Simulation summary

According to HSE06, a (100)-oriented BiSb3Se6 surface (P21/m) (11.4-Å-thick slab) has an ionization potential of 5.46 eV. At the HSEsol level, a (11-20)-oriented film of SrIn2SnO6 (slab thickness of about 11 Å, surface indexed in the ordered cell) shows an ionization potential of 7.55 eV. At the LDA level, the (010) surface plane of KNO2 (potassium nitrite) (P21/c) (4.8-Å-thick slab) shows an ionization potential of 5.32 eV. At the TASK level, a sheet of Bi2Sb2S3Te3 (P2/m) (1 layer) shows an ionization potential of 5.07 eV. At the PBEsol level, a (001)-oriented indium orthovanadate-V surface (9.8-Å-thick slab) shows an ionization potential of 6.78 eV. According to r2SCAN+rVV10, a (100)-oriented BaCoTe2O8 surface (C2/m) (8.4-Å-thick slab) has an ionization potential of 6.11 eV. According to PBEsol+D3(BJ), a (10-10)-oriented Cs3F2Cl surface (P-3m1) (3.8-Å-thick slab) has an ionization potential of 4.56 eV. According to rVV10, a sheet of Li2ReBr6 (P-31m) (1 layer) (remark: not the ground state) has an ionization potential of 6.41 eV. According to PBEsol, the (101) surface plane of Ag2HgI4 (silver mercuric iodide) (I-42m) (11.3-Å-thick slab) has an ionization potential of 5.80 eV. According to r2SCAN+D3(BJ)-ATM, the (110) surface plane of YAlO3 (yttrium monoaluminate) (Pmc21) (11.8-Å-thick slab) has an ionization potential of 6.31 eV. According to MS1, the (0001) surface of hexagonal K3Bi (P63/mmc) (16.3 Å film) has an ionization potential of 2.36 eV. Experimentally, TiO2 (phase not stated) has an ionisation energy of 7.3 eV. At the SCAN level, a (010)-oriented baddeleyite-type titanium(IV) oxide surface (P21/c) (7.3-Å-thick slab) shows an ionization potential of 6.01 eV. At the HSE06 level, a (100)-oriented K2CuVS4 surface (Fddd) (4.0-Å-thick slab) shows an ionization potential of 4.71 eV. At the HSEsol level, the (001) surface plane of CdAs2 (cadmium diarsenide) (P21/c) (12.3-Å-thick slab) shows an ionization potential of 5.31 eV. At the HISS level, the (010) surface of SiGe (P21/m) (3.9 Å film, hydrogen-capped) shows an ionization potential of 5.63 eV. According to LDA, a two-dimensional crystal of AuInTe2 (Pccm) (2-layer slab) has an ionization potential of 5.46 eV. At the r2SCAN+rVV10 level, a rhodium dopant on a platinum site (Rh_Pt) (site 3 of 3) in a sheet of VPt3S2Se6 (doped with 16.7% rhodium) shows an ionization potential of 5.72 eV. According to HSE06, a two-dimensional crystal of CaPb2Br6 has an ionization potential of 7.65 eV. At the PBEsol level, a (10-10)-oriented film of PbSnS2 (thickness ≈ 8 Å, indexed as {211} in the underlying cubic cell, Hg substituted for the outermost Pb) shows an ionization potential of 4.66 eV. At the r2SCAN+D3(BJ)-ATM level, the (101) surface of LaAuO (P4/nmm) (14.1 Å film) shows an ionization potential of 4.27 eV. At the LDA level, a (010)-oriented film of TlF (thallium monofluoride) (approximately 9 Å thick, with K on the outermost Tl sites) shows an ionization potential of 4.70 eV. According to LDA, a sheet of NbS2H (R3m) (4 layers) (remark: doubtful) has an ionization potential of 6.28 eV. According to HSE06, a (010)-oriented ZnVO3 surface (Cmcm) (15.2-Å-thick slab) has an ionization potential of 7.09 eV. According to r2SCAN, a (100)-oriented AgGa2AsSe2 surface (I-4m2) (8.0-Å-thick slab) has an ionization potential of 4.56 eV.